First-principles data

Within r2SCAN+rVV10, black phosphorus [No. 64] (at 600 K) is found to have a median phonon MFP for thermal transport of 42 nm, a median group speed of heat-conducting phonon modes of 3.5 km/s and a median τ_ph (heat carriers) of 9.5 ps.
Within r2SCAN+U, Ni2SiO4 [Pnma] (at 300 K) is found to have a median phonon MFP for thermal transport of 60 nm, a median group speed of heat-conducting phonon modes of 3.9 km/s and a median τ_ph (heat carriers) of 14 ps.
Within r2SCAN+U, Ca2FeGaO5 [Pnma] (at 300 K) is found to have a median phonon MFP for thermal transport of 22 nm, a median group speed of heat-conducting phonon modes of 3.6 km/s and a median τ_ph (heat carriers) of 6.1 ps.
Within r2SCAN meta-GGA, tetragonal BaGd2O5Pt [No. 127] (at 600 K) is found to have a median phonon MFP for thermal transport of 3.3 nm, a median group speed of heat-conducting phonon modes of 2.4 km/s and a median τ_ph (heat carriers) of 1.8 ps.